Relaxed structures from a DFT study of the ligand transfer F* + AlCl2(CH3) → Cl* + AlFCl(CH3), which hands Cl to a top Mg atom (originally bonded to 5 F) on MgF2(110)

They can include metastable forms and reference structures, such as a clean host or a free molecule. Learned potentials proposed many of the starting structures, and made any amorphous part.

A slab (AlCCl2F96H3Mg48), relaxed in r2SCAN+rVV10 with the first 40 atoms held:
151
Lattice="13.0206 0 0 6.5103 12.1487 0 0 0 25" pbc="T T F"
F 0.002 -0.001 6
F 6.512 -0.001 6
F 6.512 3.036 6
F 13.023 3.036 6
F 6.512 6.074 6
F 13.022 6.073 6
F 6.512 9.111 6
F 13.022 9.111 6
Mg 6.51 1.518 7.135
Mg 13.02 1.518 7.135
Mg 6.51 4.555 7.135
Mg 13.02 4.555 7.135
Mg 6.51 7.592 7.135
Mg 13.02 7.592 7.135
Mg 6.51 10.629 7.135
Mg 13.02 10.629 7.135
F 2.028 1.517 7.167
F 4.482 1.518 7.162
F 8.538 1.517 7.167
F 10.992 1.518 7.162
F 4.481 4.555 7.162
F 8.538 4.554 7.167
F 10.992 4.554 7.162
F 15.048 4.555 7.167
F 4.481 7.592 7.162
F 8.538 7.591 7.167
F 10.992 7.591 7.162
F 15.048 7.592 7.167
F 8.538 10.629 7.167
F 10.992 10.629 7.162
F 15.048 10.629 7.167
F 17.503 10.629 7.162
Mg 3.255 -0.001 7.346
Mg 9.765 -0.001 7.346
Mg 3.255 3.036 7.346
Mg 9.765 3.036 7.346
Mg 3.255 6.074 7.346
Mg 9.765 6.073 7.346
Mg 9.765 9.11 7.346
Mg 16.275 9.111 7.346
F 6.501 0.004 8.548
F 6.504 3.048 8.535
F 13.013 3.037 8.55
F 6.504 6.062 8.535
F 13.012 6.074 8.55
F 6.502 9.106 8.547
F 13.011 9.112 8.549
F 19.522 12.146 8.549
F 3.272 0.009 9.26
F 9.762 3.041 9.259
F 3.29 3.052 9.278
F 3.29 6.058 9.278
F 9.762 6.069 9.259
F 9.782 9.112 9.257
F 16.292 9.1 9.26
F 16.293 12.146 9.257
Mg 0.009 0.002 10.534
F 1.301 1.517 10.517
F 5.225 1.51 10.548
F 7.819 1.51 10.482
Mg 9.775 1.513 10.526
F 11.724 1.517 10.538
Mg 6.519 3.011 10.477
Mg 13.031 3.037 10.535
Mg 9.775 4.555 10.529
F 11.722 4.555 10.535
F 14.321 4.555 10.529
Mg 6.518 6.099 10.477
Mg 13.031 6.073 10.535
F 5.225 7.6 10.548
F 7.819 7.6 10.483
Mg 9.775 7.597 10.526
F 11.724 7.593 10.538
F 14.321 7.592 10.518
Mg 6.52 9.123 10.53
Mg 13.03 9.108 10.535
F 7.814 10.63 10.501
Mg 9.768 10.629 10.527
F 14.324 10.628 10.501
Mg 16.279 10.63 10.527
Mg 13.03 12.136 10.53
Mg 3.258 1.526 10.565
Mg 3.259 4.555 10.613
F 5.248 4.555 10.618
F 7.805 4.555 10.552
Mg 16.278 7.584 10.565
F 11.727 10.626 10.55
F 18.237 10.633 10.55
F 9.735 0.009 11.815
F 9.752 3.032 11.805
F 9.753 6.078 11.805
F 9.735 9.1 11.815
F 16.255 9.139 11.798
F 9.745 12.12 11.798
F 3.239 3.016 11.851
F 16.26 6.094 11.851
F 6.638 2.943 12.475
F 13.009 3.027 12.509
F 13.009 6.083 12.51
F 6.638 6.166 12.476
F 6.601 9.119 12.518
F 13.044 9.127 12.516
F 6.533 12.132 12.516
F 13.111 12.14 12.518
Mg 6.593 4.554 13.523
F 4.59 4.555 13.646
Mg 3.275 -0.001 13.711
Mg 9.763 0 13.731
F 4.556 1.481 13.699
Mg 9.834 3.032 13.711
Mg 9.834 6.077 13.712
F 4.556 7.629 13.699
Mg 9.763 9.11 13.731
Mg 16.295 9.11 13.712
Mg 3.268 3.024 13.844
F 15.063 4.556 13.829
Mg 3.269 6.086 13.844
F 2.038 1.477 13.877
Mg 6.509 1.504 13.905
F 11.003 1.495 13.873
Mg 13.05 1.507 13.93
F 8.556 4.555 13.858
F 11.015 4.555 13.899
Mg 13.072 4.555 13.932
Mg 6.509 7.607 13.903
F 11.003 7.615 13.874
Mg 13.05 7.603 13.931
F 15.059 7.633 13.878
Mg 6.524 10.627 13.947
F 8.552 10.62 13.947
F 11.008 10.628 13.879
Mg 13.034 10.632 13.946
F 15.062 10.638 13.948
F 17.519 10.631 13.879
F 8.537 1.576 14
F 8.536 7.534 14
F 6.382 3.31 15.047
F 6.381 5.795 15.049
F 6.505 0.035 15.075
F 12.998 3.028 15.051
F 12.997 6.081 15.051
F 6.505 9.075 15.074
F 13.001 9.118 15.073
F 19.511 12.141 15.073
Cl 3.796 2.95 16.242
Al 5.44 4.554 16.199
Cl 3.799 6.161 16.243
C 6.437 4.539 17.851
H 7.18 5.339 17.892
H 6.959 3.59 17.997
H 5.773 4.675 18.707

A slab (AlCCl2F96H3Mg48), relaxed in r2SCAN+rVV10 with the first 40 atoms held:
151
Lattice="13.0206 0 0 6.5103 12.1487 0 0 0 25" pbc="T T F"
F 0.002 -0.001 6
F 6.512 -0.001 6
F 6.512 3.036 6
F 13.023 3.036 6
F 6.512 6.074 6
F 13.022 6.073 6
F 6.512 9.111 6
F 13.022 9.111 6
Mg 6.51 1.518 7.135
Mg 13.02 1.518 7.135
Mg 6.51 4.555 7.135
Mg 13.02 4.555 7.135
Mg 6.51 7.592 7.135
Mg 13.02 7.592 7.135
Mg 6.51 10.629 7.135
Mg 13.02 10.629 7.135
F 2.028 1.517 7.167
F 4.482 1.518 7.162
F 8.538 1.517 7.167
F 10.992 1.518 7.162
F 4.481 4.555 7.162
F 8.538 4.554 7.167
F 10.992 4.554 7.162
F 15.048 4.555 7.167
F 4.481 7.592 7.162
F 8.538 7.591 7.167
F 10.992 7.591 7.162
F 15.048 7.592 7.167
F 8.538 10.629 7.167
F 10.992 10.629 7.162
F 15.048 10.629 7.167
F 17.503 10.629 7.162
Mg 3.255 -0.001 7.346
Mg 9.765 -0.001 7.346
Mg 3.255 3.036 7.346
Mg 9.765 3.036 7.346
Mg 3.255 6.074 7.346
Mg 9.765 6.073 7.346
Mg 9.765 9.11 7.346
Mg 16.275 9.111 7.346
F 0.004 0 8.546
F 13.022 3.046 8.535
F 6.513 6.073 8.548
F 13.022 6.069 8.547
F 6.515 9.112 8.546
F 13.023 9.103 8.547
F 6.513 3.036 8.551
F 13.024 12.146 8.551
F 3.248 0.009 9.262
F 9.749 0.001 9.255
F 3.232 3.048 9.277
F 9.767 3.04 9.259
F 9.771 6.073 9.258
F 16.248 6.06 9.272
F 9.763 9.111 9.259
F 16.256 9.101 9.256
Mg 6.501 0.004 10.538
F 1.291 1.508 10.533
F 5.209 1.518 10.526
F 7.806 1.518 10.542
Mg 9.758 1.517 10.53
F 11.711 1.507 10.487
Mg 6.501 3.037 10.538
Mg 13.014 3.015 10.484
F 5.211 4.554 10.531
F 7.81 4.554 10.533
Mg 9.759 4.555 10.529
F 11.722 4.557 10.539
Mg 6.502 6.073 10.531
Mg 13.013 6.081 10.509
F 5.213 7.596 10.517
F 7.81 7.594 10.53
Mg 9.759 7.596 10.526
F 11.718 7.591 10.52
Mg 6.505 9.11 10.528
Mg 13.012 9.121 10.519
F 7.809 10.626 10.538
Mg 9.764 10.632 10.53
F 11.718 10.631 10.508
F 14.311 10.632 10.543
Mg 16.272 10.633 10.519
F 18.228 10.628 10.505
Mg 6.504 12.139 10.531
Mg 3.253 1.527 10.565
Mg 3.253 4.549 10.602
F 14.294 4.557 10.595
F 14.302 7.591 10.571
Mg 16.275 7.586 10.552
F 9.773 0.002 11.805
F 9.78 3.039 11.81
F 3.288 6.092 11.827
F 9.774 6.079 11.805
F 9.797 9.102 11.817
F 16.284 9.14 11.786
F 9.784 12.127 11.808
F 3.264 3.014 11.86
F 6.511 3.027 12.517
F 12.924 2.959 12.452
F 6.534 6.079 12.506
F 12.902 6.103 12.549
F 6.514 9.126 12.506
F 12.932 9.132 12.507
F 12.99 12.138 12.527
F 19.472 12.135 12.515
Mg 3.234 0.006 13.72
Mg 9.731 3.03 13.721
Mg 12.975 4.48 13.666
F 14.97 4.597 13.651
Mg 9.705 6.073 13.709
F 14.982 7.62 13.675
Mg 9.771 9.111 13.731
Mg 16.26 9.113 13.697
Mg 16.256 12.144 13.718
F 1.966 1.489 13.785
F 4.474 4.561 13.848
Mg 3.275 6.101 13.791
F 4.493 7.644 13.807
Mg 13.026 7.627 13.84
F 4.456 1.5 13.934
Mg 6.477 1.518 13.944
F 8.517 1.508 13.883
F 10.97 1.526 13.942
Mg 13 1.496 13.931
Mg 3.213 3.049 13.853
F 8.523 4.546 13.898
Mg 6.471 4.553 13.931
F 10.982 4.584 13.9
Mg 6.495 7.602 13.913
F 8.54 7.612 13.883
Mg 6.496 10.626 13.932
F 8.53 10.624 13.887
F 15.023 10.622 13.883
F 17.483 10.635 13.92
F 11.009 7.535 13.998
F 10.983 10.623 13.956
Mg 13.005 10.633 13.953
F 12.97 3.123 14.996
F 6.528 6.087 15.045
F 6.524 3.038 15.068
F 6.519 9.11 15.063
F 13.038 9.057 15.06
F 13.037 12.144 15.084
F 19.524 12.146 15.077
F 13.309 5.799 15.175
Cl 2.622 3.272 16.296
Cl 15.979 6.54 16.277
Al 14.342 5.072 16.485
H 12.471 4.321 18.004
C 13.282 5.049 18.087
H 12.835 6.025 18.29
H 13.879 4.769 18.957

A slab (AlCCl2F96H3Mg48), relaxed in r2SCAN+rVV10 with the first 40 atoms held:
151
Lattice="13.0206 0 0 6.5103 12.1487 0 0 0 25" pbc="T T F"
F 0.002 -0.001 6
F 6.512 -0.001 6
F 6.512 3.036 6
F 13.023 3.036 6
F 6.512 6.074 6
F 13.022 6.073 6
F 6.512 9.111 6
F 13.022 9.111 6
Mg 6.51 1.518 7.135
Mg 13.02 1.518 7.135
Mg 6.51 4.555 7.135
Mg 13.02 4.555 7.135
Mg 6.51 7.592 7.135
Mg 13.02 7.592 7.135
Mg 6.51 10.629 7.135
Mg 13.02 10.629 7.135
F 2.028 1.517 7.167
F 4.482 1.518 7.162
F 8.538 1.517 7.167
F 10.992 1.518 7.162
F 4.481 4.555 7.162
F 8.538 4.554 7.167
F 10.992 4.554 7.162
F 15.048 4.555 7.167
F 4.481 7.592 7.162
F 8.538 7.591 7.167
F 10.992 7.591 7.162
F 15.048 7.592 7.167
F 8.538 10.629 7.167
F 10.992 10.629 7.162
F 15.048 10.629 7.167
F 17.503 10.629 7.162
Mg 3.255 -0.001 7.346
Mg 9.765 -0.001 7.346
Mg 3.255 3.036 7.346
Mg 9.765 3.036 7.346
Mg 3.255 6.074 7.346
Mg 9.765 6.073 7.346
Mg 9.765 9.11 7.346
Mg 16.275 9.111 7.346
F 6.51 0 8.549
F 13.019 0.005 8.543
F 6.51 3.036 8.55
F 6.51 6.073 8.549
F 13.019 6.067 8.542
F 6.512 9.111 8.546
F 13.022 9.11 8.546
F 13.021 3.037 8.553
F 3.244 0.015 9.263
F 9.77 0 9.261
F 3.24 3.036 9.275
F 9.772 3.036 9.259
F 9.772 6.072 9.26
F 16.264 6.058 9.262
F 9.761 9.109 9.256
F 16.272 9.113 9.257
Mg 6.506 0.001 10.532
F 5.211 1.52 10.536
F 7.811 1.517 10.529
Mg 9.763 1.516 10.533
F 11.722 1.523 10.537
Mg 6.508 3.036 10.533
Mg 13.017 3.035 10.528
F 5.211 4.554 10.534
F 7.811 4.556 10.528
Mg 9.763 4.555 10.531
F 11.724 4.551 10.54
Mg 6.506 6.071 10.531
Mg 13.017 6.084 10.503
F 5.211 7.591 10.519
F 7.811 7.587 10.53
Mg 9.765 7.592 10.535
F 11.72 7.599 10.512
F 14.316 7.597 10.521
Mg 16.275 7.592 10.523
Mg 6.509 9.105 10.528
Mg 13.02 9.118 10.528
F 7.805 10.625 10.524
Mg 9.764 10.631 10.524
F 11.721 10.629 10.52
F 14.321 10.634 10.531
Mg 16.275 10.63 10.538
F 18.229 10.622 10.512
Mg 6.505 12.139 10.51
F 1.286 1.522 10.568
Mg 3.253 1.528 10.578
Mg 3.254 4.544 10.572
F 14.306 4.551 10.569
F 9.785 0.005 11.819
F 9.773 3.036 11.809
F 9.784 6.067 11.813
F 16.273 6.095 11.8
F 9.768 9.11 11.804
F 16.274 9.109 11.806
F 9.765 12.124 11.803
F 3.256 3.04 11.862
F 6.538 3.037 12.508
F 6.515 6.079 12.509
F 12.976 6.109 12.476
F 6.502 9.103 12.509
F 13.014 9.116 12.512
F 13.028 12.139 12.51
F 19.475 12.121 12.48
F 12.958 3.037 12.57
Mg 3.245 0.001 13.72
Mg 9.719 3.035 13.717
Mg 3.256 6.071 13.712
Mg 9.767 6.076 13.727
Mg 9.757 9.115 13.718
Mg 16.269 9.107 13.721
Mg 16.284 12.146 13.737
F 1.972 1.495 13.764
F 4.485 1.487 13.839
Mg 13.015 1.464 13.832
Mg 13.013 4.616 13.804
F 14.998 4.586 13.795
Mg 6.494 1.514 13.925
F 8.54 1.503 13.893
F 11.005 1.558 13.948
Mg 3.255 3.033 13.856
F 11.002 4.521 13.937
F 4.484 4.581 13.852
Mg 6.494 4.556 13.926
F 8.539 4.568 13.895
F 4.477 7.595 13.902
Mg 6.507 7.582 13.931
F 8.538 7.591 13.89
F 10.989 7.595 13.906
Mg 13.014 7.618 13.92
F 15.037 7.586 13.897
Mg 6.505 10.604 13.925
F 8.525 10.628 13.883
F 10.986 10.626 13.907
Mg 13.016 10.638 13.935
F 15.049 10.629 13.896
F 17.501 10.624 13.909
F 13.015 0.009 15.012
F 6.523 3.034 15.049
F 12.989 6.058 15.012
F 6.52 0.002 15.065
F 6.52 6.069 15.063
F 6.514 9.098 15.064
F 13.026 9.115 15.067
F 13.164 3.074 15.181
Cl 3.011 2.942 16.325
Al 13.873 3.164 16.861
H 14.047 5.697 17.26
C 13.534 4.854 17.722
H 12.468 5.097 17.734
Cl 13.184 1.42 17.819
H 13.858 4.786 18.764

A slab (AlCCl2F96H3Mg48), relaxed in r2SCAN+rVV10 with the first 40 atoms held:
151
Lattice="13.0206 0 0 6.5103 12.1487 0 0 0 25" pbc="T T F"
F 0.002 -0.001 6
F 6.512 -0.001 6
F 6.512 3.036 6
F 13.023 3.036 6
F 6.512 6.074 6
F 13.022 6.073 6
F 6.512 9.111 6
F 13.022 9.111 6
Mg 6.51 1.518 7.135
Mg 13.02 1.518 7.135
Mg 6.51 4.555 7.135
Mg 13.02 4.555 7.135
Mg 6.51 7.592 7.135
Mg 13.02 7.592 7.135
Mg 6.51 10.629 7.135
Mg 13.02 10.629 7.135
F 2.028 1.517 7.167
F 4.482 1.518 7.162
F 8.538 1.517 7.167
F 10.992 1.518 7.162
F 4.481 4.555 7.162
F 8.538 4.554 7.167
F 10.992 4.554 7.162
F 15.048 4.555 7.167
F 4.481 7.592 7.162
F 8.538 7.591 7.167
F 10.992 7.591 7.162
F 15.048 7.592 7.167
F 8.538 10.629 7.167
F 10.992 10.629 7.162
F 15.048 10.629 7.167
F 17.503 10.629 7.162
Mg 3.255 -0.001 7.346
Mg 9.765 -0.001 7.346
Mg 3.255 3.036 7.346
Mg 9.765 3.036 7.346
Mg 3.255 6.074 7.346
Mg 9.765 6.073 7.346
Mg 9.765 9.11 7.346
Mg 16.275 9.111 7.346
F 13.015 0.008 8.534
F 13.014 3.034 8.548
F 6.5 6.07 8.547
F 13.013 6.065 8.546
F 6.5 9.111 8.541
F 13.009 9.109 8.547
F 6.502 0.003 8.552
F 6.501 3.036 8.564
F 3.272 0.007 9.258
F 9.786 0.014 9.277
F 3.269 3.037 9.261
F 9.793 3.021 9.272
F 3.273 6.07 9.259
F 9.787 6.061 9.253
F 9.79 9.112 9.251
F 16.291 9.121 9.26
F 1.304 1.523 10.521
Mg 3.266 1.52 10.537
F 7.81 1.52 10.549
Mg 13.033 3.04 10.514
Mg 9.771 4.547 10.546
Mg 3.265 4.557 10.534
F 7.808 4.555 10.529
F 14.326 4.55 10.512
Mg 6.521 6.077 10.523
Mg 13.036 6.081 10.517
F 5.215 7.59 10.54
F 7.815 7.596 10.489
Mg 9.772 7.595 10.513
F 11.733 7.588 10.544
F 14.326 7.593 10.491
Mg 16.28 7.597 10.526
Mg 6.517 9.107 10.52
Mg 13.031 9.111 10.531
F 7.821 10.619 10.47
Mg 9.774 10.629 10.526
F 11.728 10.628 10.544
F 14.324 10.624 10.51
F 18.243 10.626 10.533
Mg 6.522 12.133 10.486
Mg 13.035 12.144 10.533
F 5.22 1.521 10.573
Mg 9.772 1.51 10.608
F 11.748 1.522 10.591
Mg 6.524 3.036 10.565
F 5.219 4.553 10.57
F 11.743 4.553 10.577
Mg 16.28 10.64 10.563
F 3.236 3.042 11.812
F 9.729 3.061 11.824
F 9.748 6.101 11.777
F 16.228 6.075 11.808
F 9.762 9.11 11.795
F 16.257 9.093 11.805
F 9.731 12.144 11.802
F 16.263 12.12 11.86
F 6.626 12.088 12.449
F 6.542 6.107 12.498
F 13.133 6.088 12.506
F 6.572 9.113 12.5
F 13.067 9.082 12.518
F 13.051 12.11 12.506
F 6.521 3.045 12.598
F 13.154 3.057 12.558
F 11.084 1.548 13.617
Mg 13.075 1.443 13.709
Mg 3.356 3.036 13.723
F 11.067 4.604 13.671
Mg 9.781 6.081 13.684
Mg 16.271 6.082 13.721
Mg 9.802 9.104 13.707
Mg 16.307 9.122 13.717
Mg 9.789 12.134 13.714
F 4.519 1.476 13.801
F 8.547 1.519 13.84
Mg 9.756 3.065 13.782
F 4.501 4.604 13.798
F 8.535 4.611 13.844
Mg 13.029 4.581 13.837
F 17.571 10.61 13.8
Mg 9.821 0.017 13.86
Mg 6.555 1.445 13.92
F 2.059 1.562 13.936
Mg 6.533 4.629 13.917
F 4.498 7.595 13.855
Mg 6.531 7.626 13.909
F 8.567 7.607 13.905
F 11.028 7.577 13.867
Mg 13.044 7.576 13.95
Mg 6.544 10.617 13.918
F 8.572 10.62 13.925
F 11.023 10.615 13.855
Mg 13.063 10.589 13.926
F 15.086 10.609 13.942
F 15.055 4.497 14.014
F 15.064 7.591 13.964
F 0.098 0.057 14.988
F 13.004 6.005 15.064
F 6.5 6.138 15.053
F 6.519 9.126 15.067
F 12.999 9.081 15.08
F 13.011 12.087 15.057
F 12.69 2.804 15.19
Cl 6.367 3.042 15.693
F 10.175 3.236 15.694
Cl 10.43 0.359 16.323
Al 11.443 2.321 16.42
C 12.122 2.784 18.153
H 12.496 3.81 18.175
H 12.947 2.129 18.446
H 11.351 2.692 18.921

A slab (ClF95Mg48), relaxed in r2SCAN+rVV10 with the first 40 atoms held:
144
Lattice="13.0206 0 0 6.5103 12.1487 0 0 0 25" pbc="T T F"
F 0.002 -0.001 6
F 6.512 -0.001 6
F 6.512 3.036 6
F 13.023 3.036 6
F 6.512 6.074 6
F 13.022 6.073 6
F 6.512 9.111 6
F 13.022 9.111 6
Mg 6.51 1.518 7.135
Mg 13.02 1.518 7.135
Mg 6.51 4.555 7.135
Mg 13.02 4.555 7.135
Mg 6.51 7.592 7.135
Mg 13.02 7.592 7.135
Mg 6.51 10.629 7.135
Mg 13.02 10.629 7.135
F 2.028 1.517 7.167
F 4.482 1.518 7.162
F 8.538 1.517 7.167
F 10.992 1.518 7.162
F 4.481 4.555 7.162
F 8.538 4.554 7.167
F 10.992 4.554 7.162
F 15.048 4.555 7.167
F 4.481 7.592 7.162
F 8.538 7.591 7.167
F 10.992 7.591 7.162
F 15.048 7.592 7.167
F 8.538 10.629 7.167
F 10.992 10.629 7.162
F 15.048 10.629 7.167
F 17.503 10.629 7.162
Mg 3.255 -0.001 7.346
Mg 9.765 -0.001 7.346
Mg 3.255 3.036 7.346
Mg 9.765 3.036 7.346
Mg 3.255 6.074 7.346
Mg 9.765 6.073 7.346
Mg 9.765 9.11 7.346
Mg 16.275 9.111 7.346
F 13.018 0 8.548
F 13.018 3.036 8.55
F 13.018 6.073 8.548
F 6.507 9.11 8.547
F 13.017 9.112 8.547
F 6.508 0.004 8.551
F 6.507 3.036 8.566
F 6.508 6.069 8.551
F 3.268 0.003 9.258
F 9.762 0.003 9.259
F 3.269 3.036 9.261
F 9.762 3.036 9.261
F 3.268 6.069 9.259
F 9.762 6.069 9.259
F 9.77 9.111 9.256
F 16.281 9.111 9.256
Mg 0.003 0.002 10.531
F 1.301 1.519 10.524
Mg 3.257 1.519 10.539
Mg 9.768 1.519 10.538
F 11.724 1.519 10.533
Mg 13.023 3.036 10.533
Mg 3.257 4.554 10.539
Mg 9.768 4.554 10.538
F 11.724 4.554 10.533
F 14.322 4.553 10.524
Mg 6.513 6.077 10.529
Mg 13.024 6.071 10.531
F 5.214 7.595 10.532
F 7.811 7.595 10.523
Mg 9.768 7.592 10.53
F 11.724 7.589 10.529
F 14.321 7.59 10.52
Mg 16.278 7.592 10.53
Mg 6.513 9.115 10.526
Mg 13.023 9.107 10.526
F 7.811 10.632 10.52
Mg 9.767 10.629 10.53
F 11.724 10.627 10.532
F 14.321 10.626 10.523
Mg 16.278 10.63 10.53
F 18.234 10.633 10.529
Mg 13.024 12.144 10.53
F 5.218 1.522 10.565
F 7.808 1.523 10.556
Mg 6.513 3.036 10.567
F 5.218 4.551 10.565
F 7.808 4.55 10.556
F 3.247 3.036 11.812
F 9.77 3.036 11.812
F 9.77 6.076 11.804
F 16.265 6.078 11.803
F 9.765 9.11 11.801
F 16.275 9.111 11.801
F 9.755 12.143 11.803
F 16.281 12.145 11.804
F 0.013 0.009 12.515
F 13.031 3.036 12.517
F 6.523 6.097 12.507
F 13.032 6.064 12.514
F 6.52 9.13 12.506
F 13.03 9.092 12.506
F 13.033 12.125 12.507
F 6.521 3.036 12.608
Mg 3.279 3.036 13.731
Mg 9.761 3.036 13.729
Mg 3.256 6.078 13.716
Mg 9.771 6.077 13.718
Mg 9.772 9.11 13.715
Mg 16.282 9.111 13.714
Mg 9.767 12.142 13.716
Mg 16.281 12.143 13.718
F 4.499 1.499 13.848
F 4.499 4.573 13.848
F 2.043 1.521 13.919
Mg 6.515 1.451 13.93
F 8.534 1.505 13.873
F 10.991 1.518 13.903
Mg 13.027 1.523 13.936
Mg 13.027 4.549 13.936
Mg 6.515 4.621 13.93
F 8.534 4.567 13.873
F 10.991 4.553 13.903
F 15.064 4.551 13.918
F 4.488 7.599 13.876
Mg 6.516 7.632 13.912
F 8.544 7.6 13.89
F 10.999 7.59 13.89
Mg 13.026 7.575 13.929
F 15.053 7.593 13.902
Mg 6.516 10.646 13.929
F 8.543 10.628 13.902
F 10.998 10.622 13.876
Mg 13.026 10.589 13.913
F 15.055 10.621 13.89
F 17.51 10.631 13.89
F 13.022 0.007 15.068
F 13.017 3.036 15.071
F 6.512 6.137 15.055
F 13.023 6.064 15.068
F 6.509 9.133 15.062
F 13.019 9.088 15.062
F 13.023 12.083 15.055
Cl 6.485 3.036 15.72
